First-principles data

Task: estimate the r2SCAN result for triclinic PdNiPt2Fe2 in P1 (remark: doubtful: it includes the strain energy of another functional's geometry).
Answer: energy of mixing ΔE_mix (reference states: FePtNi and FePtPd, both in space group Cm) 17.51 meV/atom